Simulation summary

* MgCo2Mn2O8 (Imm2): HSE maximum absolute local magnetic moment on Mn (atomic-sphere integration) 2.66 Bohr magnetons
* CdCoIO6 (P312): r²SCAN electron effective mass 0.48 m_0
* MgZr2Ge2 (P4/mbm): r²SCAN plasma frequency ω_p 1.68 eV, RMS Fermi velocity 2.35 ×10⁵ m/s, product of electrical resistivity ρ and carrier mean free path λ 45.1 ×10⁻¹⁶ Ω m², ħω_p,min 1.56 eV, largest principal value of ω_p 1.90 eV, figure of merit ρλ along the optimal transport axis 34.9 ×10⁻¹⁶ Ω m²
* Ba5InSi2 (I4/mcm): r²SCAN Ba 5d PDOS at E_F (states/eV/Ba atom) 0.32, In 5s PDOS at E_F (states/eV/In atom) 0.009, In 5p PDOS at E_F (states/eV/In atom) 1.01, Si 3p PDOS at E_F (states/eV/Si atom) 0.41